| Crystal | Functional | Remark | Result | measured |
|---|---|---|---|---|
| Ge/AlAs, strained to GaAs (110) | HSE06 + spin-orbit coupling | - | VBO (first layer relative to the second layer) 1.26 eV; calculated bandgap of the first layer 0.711 eV; calculated bandgap of the second layer 1.97 eV | the interface of Ge with AlAs: valence band offset = 0.95 eV (in size, amorphous Ge deposited on AlAs(110), photoemission) |
| GaN/AlN on Al0.5Ga0.5N(10−10) | HSE06 + spin-orbit coupling | this method failed a lab check: barrier for holes | VBO (first layer relative to the second layer) 0.911 eV | the interface of AlN with GaN (wurtzite): valence band offset = 0.7 eV (GaN's edge is the higher, film, after rough correction for strain-induced piezoelectric fields, XPS) |
| GaN/Ga0.625In0.375N, strained to In0.125Ga0.875N (0001) | HSE06 + spin-orbit coupling | this method failed a lab check: barrier for holes | VBO (first layer relative to the second layer) -0.308 eV | - |
| GaN/Ga0.4375Al0.5625N, strained to Ga0.4375Al0.5625N (0001) | HSE06 + spin-orbit coupling | this method failed a lab check: barrier for holes | VBO (first layer relative to the second layer) 0.495 eV | - |
| AgNbO3/CaSnO3, strained to LSAT (001) | a dielectric-dependent hybrid + spin-orbit coupling | - | VBO (first layer relative to the second layer) 1.76 eV; calculated bandgap of the first layer 2.04 eV; calculated bandgap of the second layer 5.33 eV | - |
| Ga0.5625In0.4375P/ZnTe0.5625S0.4375, strained to GaAs (110) | HSE06 + spin-orbit coupling | - | VBO (first layer relative to the second layer) -0.161 eV; calculated bandgap of the first layer 1.94 eV; calculated bandgap of the second layer 2.04 eV | - |
| NaSbO3/KNbO3, strained to SrTiO3 (001) | a dielectric-dependent hybrid + spin-orbit coupling | - | VBO (first layer relative to the second layer) -0.729 eV; calculated bandgap of the first layer 3.31 eV; calculated bandgap of the second layer 2.98 eV | - |
| Al0.125Ga0.875As0.375Sb0.625/Sn0.125Ge0.875, strained to ZnS0.375Te0.625 (110) | HSE06 + spin-orbit coupling | - | VBO (first layer relative to the second layer) -0.191 eV; calculated bandgap of the first layer 0.854 eV; calculated bandgap of the second layer 0.0609 eV | - |